Calculated properties

With DFT (r2SCAN), we obtain for Pt2AgZn (space group P4/mmm) (at 6 GPa) a min. optical phonon freq. at Γ (imag. as negative) of 75.54 cm⁻¹.
With hybrid DFT (HSE06), we obtain for orthorhombic Al4CuPdSc2 (space group Amm2) a min. optical phonon freq. at Γ (imag. as negative) of 127.1 cm⁻¹.
With hybrid DFT (HSE06), we obtain for hexagonal AlZrHf (space group P63/mmc) a min. optical phonon freq. at Γ (imag. as negative) of 82.10 cm⁻¹.
Calculations on tetragonal ordered Ga0.4Al0.6Sb (space group I-4m2) with DFT (r2SCAN) yield a min. optical phonon freq. at Γ (imag. as negative) of 50.70 cm⁻¹.
With MACE-MPA-0 (machine-learned potential), we obtain for MoNiAl2 (space group Fm-3m) (+3% biaxial strain in the (001) plane) a min. optical phonon freq. at Γ (imag. as negative) of 133.6 cm⁻¹.
Calculations on trigonal Zn3CdMg2S6 (space group P3m1) with MACE-MPA-0 (machine-learned potential) yield a min. optical phonon freq. at Γ (imag. as negative) of -48.83 cm⁻¹.
With DFT (r2SCAN), we obtain for InNiF6 (space group R-3) (+1.5% uniaxial strain along [0001]) a min. optical phonon freq. at Γ (imag. as negative) of 137.1 cm⁻¹.
With DFT (PBEsol), we obtain for cubic Laves phase Co2Nb (biaxial ε∥ = +2%, (001) plane) a min. optical phonon freq. at Γ (imag. as negative) of -80.04 cm⁻¹.
Calculations on tetragonal Sc2Ba3S6 (space group I4/mmm) (constrained to the Ba3Lu2S6 lattice) with r2SCAN+D3(BJ) yield a min. optical phonon freq. at Γ (imag. as negative) of 39.95 cm⁻¹, a mean electronic dielectric constant ε∞ of 5.091 and a static refractive index n(0) averaged over directions of 2.256.
With DFT (PBEsol), we obtain for α-V2O5 (space group Pmmn) (biaxial ε∥ = -1.5%, (100) plane) a min. optical phonon freq. at Γ (imag. as negative) of 58.91 cm⁻¹, a mean electronic dielectric constant ε∞ of 5.593 and a static refractive index n(0) averaged over directions of 2.365. Experiment gives unstrained V2O5 (Pmmn) an electronic permittivity of 4 and a refractive index of 2.42.
Calculations on tetragonal Al2CuZr (space group P4/mmm) with DFT (r2SCAN) yield a min. optical phonon freq. at Γ (imag. as negative) of 112.3 cm⁻¹.
Calculations on rhombohedral ordered In0.75Al0.25N (space group R3m) with GFN1-xTB (tight binding) yield a min. optical phonon freq. at Γ (imag. as negative) of 50.25 cm⁻¹.